First-principles data

gaseous Fe(C2Me2)(CO)4, name: (2-butyne)tetracarbonyliron by G0W0@ωB97X-D3(BJ)//ωB97X-D3(BJ) (remark: not checked against measurements) → binding energy of occupied level 19 (counted from the highest, with levels of like energy grouped) 19.0 eV, binding energy of occupied level 20 (counted from the highest, with levels of like energy grouped) 19.4 eV, binding energy of occupied level 21 (counted from the highest, with levels of like energy grouped) 22.0 eV, binding energy of occupied level 22 (counted from the highest, with levels of like energy grouped) 23.8 eV, binding energy of occupied level 23 (counted from the highest, with levels of like energy grouped) 25.0 eV, binding energy of occupied level 24 (counted from the highest, with levels of like energy grouped) 34.6 eV
ZrSi2 in Cmcm, interstitial N next to a vacancy of Zr by RPBE (remark: not checked against measurements) → formation energy relative to that of N's most stable site (extreme Zr-rich limit, where a native defect costs no energy) 2.44 eV, formation energy relative to that of N's most stable site (extreme Si-rich limit, where a native defect costs no energy) 0.00 eV, formation energy relative to that of N's most stable site (chemical potentials midway between their two extremes) 0.22 eV
B3 AlP, H$_\text{i}$, 1E20 defects/cc, defect charge -1, free-carrier scattering off by HSE06 (partly with r²SCAN force constants) + T-matrix and Boltzmann transport (remark: the same calculation in r2SCAN missed its lab check on dopants that give free carriers; the defect's scattering is probably a little low; rough, as an atom is too loosely held to be harmonic) → mean phonon-defect scattering rate (1 THz) 0.74 ns⁻¹, mean phonon-defect scattering rate (1.5 THz) 160 ns⁻¹, mean phonon-defect scattering rate (2 THz) 260 ns⁻¹, mean phonon-defect scattering rate (3 THz) 45 ns⁻¹, mean phonon-defect scattering rate (4 THz) 83 ns⁻¹, mean phonon-defect scattering rate (6 THz) 42 ns⁻¹
rearranged form of bare monoclinic ZrO2(001), after replacing 5.6 O per nm² by S, surface area of 1.07 nm² per cell by r²SCAN+rVV10 (remark: a rebuilt layer, which a real surface needn't reach) → shift of the vacuum level from the unmodified surface (against the potential deep in the slab) 0.93 eV